Computed values

Formula  Space group  Case  Theory  Remark  Result  measured
Sc₄GaAlAs₆  P3m1  -  MACE-MPA-0 (machine-learned potential)  -  polycrystalline shear modulus in the Voigt-Reuss-Hill approximation 13.64 GPa; E_VRH 38.05 GPa; single-crystal elastic constant C11 79.00 GPa; single-crystal elastic constant C12 46.57 GPa; single-crystal elastic constant C13 52.21 GPa; single-crystal elastic constant C33 84.96 GPa  -
cubic barium stannate  Pm3̄m  started as Pm-3m  PW91  -  calculated energy gap 0.8 eV  band gap = 3.1 eV (perovskite)
Na₃PO₄ (trisodium phosphate)  I4̄2m  -  DFT (LDA)  without LO-TO splitting  maximum zone-center phonon frequency (no LO-TO splitting) 992 1/cm  -
2H-tungsten diselenide  P6₃/mmc  +0.5% biaxial strain in the (0001) plane  PBE+D3(BJ)  -  lattice parameter a 3.297 Å; unit-cell parameter c 12.77 Å; volumetric mass density 9.445 g/cm3; average nearest-neighbor distance ⟨d_NN⟩ 2.539 Å; minimum first-shell coordination distance d_min of W 2.539 Å; longest W–neighbour distance in the first coordination sphere 2.539 Å  unstrained WSe2 (P63/mmc): a = 3.28 Å; unstrained WSe2 (hexagonal, P63/mmc): density = 9.2 g/cm³ (298 K)
Zr₂HfTiO₈  Immm  -  DFT-PBE  -  calculated energy gap 2.6 eV  -
Sc4NOCl4  -  sheet  DFT-PBE  -  N(E) within ~0.2 eV of E_F 0.262 states/eV per atom  -
HfS₂ (hafnium disulfide)  -  isolated sheet, +1.5% biaxial strain in its plane  DFT (r2SCAN)  -  E_vac − E_CBM 5.0 eV  -
CdHgS₂  R3m  -1.2% biaxial strain in the (0001) plane  DFT-PBE  doubtful: the gap is so narrow that the bands may be crossed or inverted  calculated energy gap 0.1 eV  -
Sn₄S₇Se  R3m  -  DFT (r2SCAN)  doubtful: it includes the strain energy of another functional's geometry  formation energy -0.5 eV/atom  -
Na₂CuF₄  P2₁/c  +3% uniaxial strain along [010]  PBE+D4  -  net magnetization 0.1 μB/atom  -
InSbSe₂Te  -  isolated sheet  DFT (LDA)  -  work function φ 5.7 eV  -
AgPd2FeO4  C2/m  -  DFT-PBE  -  net magnetization 0.2 μB/atom  -
GaAlAs2  P-4m2  -  DFT-PBE  -  atomic volume 24 A^3/atom  -
Ge₂SSe  Pmn2₁  +2.4% shear strain between [100] and [001]  DFT (LDA)  -  strain energy 1.930 meV atom⁻¹; shear stress σ_s 1.264 GPa  -
TiTa₂NbO₈  Cmmm  -  DFT (r2SCAN)  -  net magnetization 0.2 μB/atom  -
CrTiCN  R3m  -  PET-OMat-S (machine-learned potential)  -  single-crystal elastic constant C44 84.14 GPa; ν_VRH 0.291; isotropic aggregate V_P 8.014 km/s; polycrystalline transverse sound velocity 4.351 km/s; θ_D from the mean sound velocity 684.6 K  -